DFT results

HfSeTe [P2/m] / r2SCAN+D3(BJ) / lattice parameter a 6.661 Å / b-axis length 3.846 Å / lattice parameter c 6.589 Å / ρ 7.585 g/cm³ / average distance from each atom to its closest neighbor 2.736 Å / mean bond length at the Se site for 3-fold coordination 2.672 Å
As2In5Sb3 [No. 44] / r2SCAN / lattice parameter a 4.513 Å / b-axis length 22.54 Å / lattice parameter c 6.370 Å / ρ 5.581 g/cm³ / average distance from each atom to its closest neighbor 2.709 Å / shortest interatomic contact 2.649 Å
GaMg2 [No. 189], Al incorporated on the Mg sublattice (next to 6 Ga and 6 Mg), 1-in-24 replacement / r2SCAN / lattice parameter a 5.432 Å / lattice parameter c 4.653 Å / average nearest-neighbor distance at the 12-coordinate dopant site 3.034 Å / ΔV/V (per-atom volumes) -0.622 %
Al6CuNi2Pt3 [No. 10], Fe incorporated on the Ni sublattice, 1-in-4 replacement / PBEsol / lattice parameter a 5.761 Å / b-axis length 3.179 Å / lattice parameter c 9.175 Å / average nearest-neighbor distance at the 14-coordinate dopant site 2.741 Å / ΔV/V (per-atom volumes) -0.232 %
AuBr5K2 [No. 107] / HSE06 / lattice parameter a 7.862 Å / lattice parameter c 8.953 Å / ρ 4.049 g/cm³ / average distance from each atom to its closest neighbor 2.827 Å / mean bond length at the Au site for 4-fold coordination 2.469 Å
AuCZr3 [No. 63] / r2SCAN / lattice parameter a 3.395 Å / b-axis length 11.75 Å / lattice parameter c 9.096 Å / ρ 8.832 g/cm³ / average distance from each atom to its closest neighbor 2.427 Å / shortest interatomic contact 2.303 Å
magnesium orthovanadate (Mg3V2O8) [No. 64], Se incorporated on the Mg sublattice (site 2 of 2), 1-in-6 replacement / HSE06 / lattice parameter a 6.045 Å / b-axis length 11.55 Å / lattice parameter c 8.632 Å / average nearest-neighbor distance at the 6-coordinate dopant site 2.349 Å / ΔV/V (per-atom volumes) 5.244 %
cadmium indate (CdIn2O4) [No. 141], Bi incorporated on the Cd sublattice, 1-in-4 replacement / r2SCAN / lattice parameter a 6.567 Å / lattice parameter c 9.275 Å / average nearest-neighbor distance at the 4-coordinate dopant site 2.250 Å / ΔV/V (per-atom volumes) 2.707 %
Pd5Se4 [No. 14] / r2SCAN / lattice parameter a 6.672 Å / b-axis length 4.643 Å / lattice parameter c 11.19 Å
NiPt6W [No. 123] / PBEsol / lattice parameter a 3.885 Å / lattice parameter c 7.691 Å
hexagonal chromium disilicide, Li incorporated on the Si sublattice, 1-in-18 replacement / r2SCAN / lattice parameter a 4.397 Å / lattice parameter c 6.260 Å / average nearest-neighbor distance at the 10-coordinate dopant site 2.500 Å / ΔV/V (per-atom volumes) 0.511 %
alpha-arsenic tritelluride, Mo incorporated on the As sublattice (6-fold site), doped with 8.33% molybdenum / r2SCAN+rVV10 / lattice parameter a 14.56 Å / b-axis length 4.029 Å / lattice parameter c 10.01 Å / average nearest-neighbor distance at the 6-coordinate dopant site 2.807 Å / ΔV/V (per-atom volumes) -0.141 %